At the r²SCAN with semicore states level, an O atom (bonded to 4 In at 2.11 to 2.25 Å) in amorphous InGaZnO4 with a low mass density of 5.24 g cm⁻³ (quenched, defect-free, sample ID 2) (remark: such values missed their lab check; a learned potential made the glass) shows a ¹⁷O quadrupolar coupling constant C_Q of -2.25 MHz.